NaTh3 in Pm-3m was studied in PET-OMat-S (machine-learned potential), where its lowest optical phonon at the zone centre (negative if imaginary) equals 62.03 cm⁻¹.

HfTi₂N₃ in P-3m1 was studied in GGA-PBE, where its lowest optical phonon at the zone centre (negative if imaginary) equals 139.0 cm⁻¹.

Within SevenNet-0 (machine-learned potential), NiBi₂ in C2/m is found to have a lowest optical phonon at the zone centre (negative if imaginary) of 40.30 cm⁻¹.

Nb4CN2 in I4/mmm was studied in PET-OMAD-S (machine-learned potential), where its lowest optical phonon at the zone centre (negative if imaginary) equals 132.0 cm⁻¹.

Within PET-OMat-S (machine-learned potential), TiW4 in C2/m is found to have a lowest optical phonon at the zone centre (negative if imaginary) of 122.8 cm⁻¹.

Sc2In3AlN6 in C2/m was studied in PET-OMAD-S (machine-learned potential), where its lowest optical phonon at the zone centre (negative if imaginary) equals 118.8 cm⁻¹.

Within MACE-MPA-0 (machine-learned potential), NaYBi in I4/mmm is found to have a lowest optical phonon at the zone centre (negative if imaginary) of 44.91 cm⁻¹.

Within PET-OMat-S (machine-learned potential), PtNi4Al5 in P4/mmm is found to have a lowest optical phonon at the zone centre (negative if imaginary) of 62.15 cm⁻¹.